DFT results

Calculations on a surface O atom (bonded to 3 Ir, and to Al of the adsorbate; 0.1 Å above the adsorbate-free surface's top heavy atom) beside intact adsorbed Al(NMe2)3 on Ir(111), with a quarter layer of O in fcc hollows (2×2) (coverage 0.98 per nm²) with r²SCAN ΔSCF on r²SCAN+rVV10 geometries (remark: its lab check passed, but had no case like this) yield an O 1s core-level binding energy relative to EF (calibrated against one experimental peak) of 530.69 eV.

Calculations on a parallel bilayer of H-WTe2 on HfS2 in AbC CaC stacking (stacking sequence read from the bottom up, capital letters denote anions, lattice-matched by strain) with DFT (LDA) (remark: not checked against measurements; rough, as the gap is nearly or fully closed) yield an energy relative to AbC AbA stacking of 84.57 meV per unit cell, an interlayer distance between facing atomic planes of 3.709 Å and an electrostatic potential difference (vacuum above minus vacuum below) of 504.6 mV.

With transition-state theory on r²SCAN+rVV10, we obtain for the reaction NMe2* → NMe* + CH3* (ligand's decomposition on a metal; following HNMe2 → NMe2* + H) on clean platinum (111) surface (1.07 nm² slab cell) (remark: not checked against measurements; its electronic state is in doubt) a log10 of the rate coefficient in s⁻¹ for crossing the barrier from the path's starting point at 100 °C of -9.7, a log10 of the rate coefficient in s⁻¹ for crossing the barrier from the path's starting point at 200 °C of -4.8, a log10 of the rate coefficient in s⁻¹ for crossing the barrier from the path's starting point at 300 °C of -1.6 and a log10 of the rate coefficient in s⁻¹ for crossing the barrier from the path's starting point at 400 °C of 0.7.

Calculations on the band of the Si-N stretch of NH2 bonded to Hf and Si (the higher in wavenumber of 2 such; one mode per cell) at the reacting site before the step N-HfCl2(NH2)* + NH3 → N-HfCl(NH2)2* + HCl (earlier: HfCl4 binds at N-H and loses Cl as HCl, then NH3 replaces the grafted group's Cl with NH2, releasing HCl) on (0001) face of beta-Si3N4 carrying 6.0 NH2 sites and 6.0 NH sites per nm² (lateral cell size 1.5 nm²) with DFT-PBEsol (remark: not checked against measurements) yield an infrared band strength per cell for out-of-plane polarisation of 49 km/mol.

Calculations on an O atom (bonded to 3 Ga; 3.62 Å from the defect) at an O vacancy with one H 2.5 Å away (charge -1; as H on metal; the missing O was bonded to 3 Ga; the metals nearest to the vacant site are Ga at 1.1 Å, Ga at 1.6 Å, Ga at 2.5 Å, Ga at 3.1 Å and Ga at 3.4 Å) in amorphous Ga2O3 with HSE06 on r²SCAN geometries (remark: such values missed their lab check; a learned potential made the glass; metals trap two of the electrons) yield a ¹⁷O NMR quadrupolar coupling parameter C_Q of 6.15 MHz.

Calculations on a recoiling N atom in GaN (P63mc) (wurtzite structure, bonded to 4 Ga, 192-atom cell at 0 K, kicked about 3° off [10-10], 59° from pointing at a bonded neighbour, on a line that passes 0.5 Å from the Ga atom 3.7 Å ahead) with r²SCAN molecular dynamics (remark: not checked against measurements) yield a threshold displacement energy for any permanent damage of 19.7 eV and a displacement threshold energy Ed for creating a Frenkel pair of any atom of 19.7 eV.

Calculations on the band of the antisymmetric B-Cl stretch of Cl bonded to B (mixed with the skeletal bend at B bonded to two Cl and O; one mode per cell) at the reacting site after the step O-SiMe3* + BCl3 → O-BCl2* + SiMe3Cl (earlier: SiMe3(NMe2) binds at O-H and loses NMe2 as HNMe2) on low-cristobalite SiO2(101) (single-silanol coverage: 4.9 nm⁻²) (lateral cell size 1.6 nm²) with r²SCAN+rVV10 (remark: the product may have lower forms) yield an average length of the stretching bonds of 1.757 Å, a Cartesian IFC between the bonded atoms in the bond direction of 15.6 eV/Å² and a portion of the band attributable to the stated motion of 37 %.

Calculations on initially clean W(100) after adsorption of 30.0 F atoms per nm² (lateral cell area of 0.80 nm²) with r²SCAN+rVV10 (remark: a rebuilt layer, which a real surface needn't reach; from a provisional projection; r2SCAN+rVV10's magnetism here may be an artefact) yield a mean ICOHP of the intact W–W back bonds before modification, for surface W bonded to 1 F of the added atoms of -2.39 eV and a post-modification mean ICOHP of surviving W-W back bonds at surface W bonded to 1 added F of -2.36 eV.

Calculations on an O atom (bonded to 1 In, 1 Ga and 1 Zn; 3.12 Å from the defect) at an O vacancy holding one H (charge +1; as H on metal; the missing O was bonded to 1 In, 1 Ga and 2 Zn; nearest metals Ga at 1.8 Å, Zn at 2.0 Å, In at 2.5 Å, Zn at 2.6 Å and Ga at 3.2 Å) in a-In–Ga–Zn–O with cation ratio In:Ga:Zn = 1:1:4 with HSE06 on r²SCAN geometries (remark: such values missed their lab check; a learned potential made the glass) yield a ¹⁷O NMR quadrupolar coupling parameter C_Q of 4.82 MHz.

Calculations on an O atom (bonded to 3 In; 1.58 Å from the defect) at interstitial H (charge +1; as a hydroxyl; nearest metals Ga at 2.3 Å, Ga at 2.6 Å, In at 2.7 Å, Ga at 2.8 Å and In at 3.0 Å) in a-In–Ga–Zn–O with cation ratio In:Ga:Zn = 1:2:1 with DFT-r2SCAN (remark: such values missed their lab check; a learned potential made the glass; the sign means little, as η is near 1) yield a ¹⁷O NMR quadrupolar coupling parameter C_Q of 2.46 MHz and a quadrupolar asymmetry of 0.99.

Calculations on *N2H4 → *NH2NH + *H on (CH3)3CN*-precovered Mo(321), 3.0 (CH3)3CN* nm⁻² (simulation cell of 1.67 nm² in the surface plane) with optB88-vdW//rev-vdW-DF2 (remark: not checked against measurements; the layer rearranges into a lower form than its reference; the layer has a lower arrangement that the search missed; the search may have missed a lower arrangement of the layer) yield a reaction energy with each species adsorbed separately of -1.14 eV.

Calculations on an O vacancy with added NH near the interface of SiO2 on the polar faces of 4H-SiC (model 3) (0.8 Å into the a-SiO2 from interface 1, (0001) Si face of 4H-SiC in contact with SiO2) with HISS (remark: one site in one model; the carrier is trapped on other atoms nearby; the passivant doesn't stay bonded at the defect; its rebonding leaves an atom further out short of a bond; not checked against measurements) yield a BE relative to a free NH radical (positive = bound), charge state -1 initial and final of 5.17 eV.